{"formula": "tavorite-type V(PO4)F", "xc": "HSE06", "remark": "without scattering by spins", "lattice contribution to the a-axis thermal conductivity at room temperature (HSE06 + BTE) [W/m·K]": 12.53, "BTE-calculated LTC along the b axis at room temperature using HSE06 [W/m·K]": 5.25, "κ_L,c (300 K, BTE, HSE06) [W/m·K]": 10.84, "average lattice thermal conductivity without isotope scattering at room temperature from the Boltzmann transport equation using HSE06 [W/m·K]": 9.16, "BTE-calculated κ_latt in the direction of easiest heat flow at room temperature (DFT-HSE06) [W/m·K]": 12.68}
{"formula": "ullmannite-type NiSbSe", "xc": "r2SCAN", "heat of formation [eV per atom]": -0.31}
{"formula": "LuMoO4", "sg": "P-1", "case": "temperature: 300", "xc": "r2SCAN", "maximum directional lattice thermal conductivity at room temperature from the Boltzmann transport equation with r2SCAN [W/m·K]": 9.80, "isotropic average of the lattice thermal conductivity tensor at room temperature without isotopic disorder (phonon Boltzmann equation, r2SCAN meta-GGA) [W/m·K]": 7.79, "Γ_4ph/Γ_total of heat-carrying phonons at room temperature (r2SCAN, BTE) [%]": 3.8, "thermal-conductivity-weighted median phonon mean free path at room temperature from r2SCAN BTE calculations [nm]": 42.6, "r2SCAN phonon thermal conductivity in the a direction at room temperature from Boltzmann transport theory [W/m·K]": 8.38, "b-axis lattice thermal conductivity at room temperature from the Boltzmann transport equation with r2SCAN [W/m·K]": 7.93}
{"formula": "tetragonal rhodium zinc hydride (Rh2ZnH2)", "sg": "I4/mmm", "xc": "r2SCAN", "cell volume per atom [Å³/atom]": 9.4}